Calculated properties

At the PBEsol+DMFT at 600 K with a fixed double counting, paramagnetic level, Al<sub>7</sub>CrTi<sub>24</sub> in P-6m2 (double counting: fixed, bands: pbesol, kelvin: 600) shows a band gap of the paramagnetic state from DMFT of 0.0 eV, an effective mass enhancement from dynamical mean-field theory of 1.50, a DMFT Sommerfeld coefficient per mole of formula units of 78.1 mJ/(mol K²), a local magnetic moment at long times in dynamical mean-field theory of 2.23 μB and a DMFT local moment μ<sub>loc</sub> (instantaneous) of 3.02 μB.
According to r²SCAN, at 300 K with vibrations, Sc16RuGa6Al9 in Fm-3m has a r2SCAN volume at 300 K including vibrational effects of 19.00 Å³ per atom.
At the r²SCAN level, a (100)-oriented surface of γ-Mg<sub>2</sub>O<sub>4</sub>Si shows an ionisation energy of 7.74 eV.
At the r²SCAN+rVV10 level, S<sub>6</sub>SnZr<sub>2</sub> in P6<sub>3</sub>/mmc shows a density of 3.88 g/cc, a decomposition energy ΔE<sub>d</sub> (compound minus competing phases) of 117 meV/atom and an atomization energy per atom of 5.02 eV atom⁻¹.
At the r²SCAN+U level, CoGaGeO<sub>5</sub> in P2/m shows a ΔE<sub>f</sub> of -1.74 eV atom⁻¹.
At the r²SCAN+rVV10 level, Ta2O5(CO2) in P-1 shows a ΔE<sub>f</sub> of -2.56 eV atom⁻¹.
According to r²SCAN, a (11-28)-oriented surface of AgF<sub>2</sub>Na in P6<sub>3</sub>/mmc has an ionisation energy of 5.75 eV.
At the r²SCAN+rVV10 level, AuInMgS<sub>2</sub> in P4mm shows a ΔE<sub>f</sub> of -0.79 eV atom⁻¹.
According to r²SCAN, Ruddlesden-Popper Sr3Mo2O7 in I4/mmm has a ΔE<sub>f</sub> of -2.70 eV atom⁻¹.
At the PET-MAD, harmonic, on a structure that the potential relaxed and DFT didn't level, RhTa<sub>2</sub>Zn in P4/nmm shows a lowest zone-center optical phonon frequency (MLIP, imaginary shown as negative) of 64 cm^-1, a highest zone-centre mode wavenumber from an ML force field neglecting LO/TO splitting of 195 cm^-1, a lowest phonon frequency at cell-doubling wavevectors from a machine-learning potential (negative if imaginary) of 29 cm^-1, a most negative phonon frequency (MLIP, 0 if no imaginary modes) of 0 cm^-1, a highest phonon wavenumber calculated with a machine-learning force field of 210 cm^-1 and a ⟨ω<sub>ph</sub>⟩ (ML potential) of 135 cm^-1.
At the HSE level, AlAs<sub>2</sub>GaSZn in Pmn2<sub>1</sub> shows a net spin moment of 0.00 μB/atom.
At the r²SCAN+rVV10 level, CdFe<sub>2</sub>Te<sub>4</sub> in I-4 shows a ΔE<sub>f</sub> of -0.11 eV atom⁻¹.
At the r²SCAN+rVV10 level, Br<sub>6</sub>FeMn<sub>2</sub> in Pnnm shows a density of 4.75 g/cc, a decomposition energy ΔE<sub>d</sub> (compound minus competing phases) of 37 meV/atom and an atomization energy per atom of 3.31 eV atom⁻¹.
At the r²SCAN level, AsGaMo in Fdd2 shows a shear modulus μ of 84 GPa and an E of 211 GPa.
According to r²SCAN+U, Fe<sub>3</sub>GaO<sub>6</sub> in Ima2 has a ΔE<sub>f</sub> of -1.75 eV atom⁻¹.
According to rev-vdW-DF2, Ga<sub>2</sub>NiS<sub>5</sub>Sc in P3m1 has a net spin moment of 0.00 μB/atom.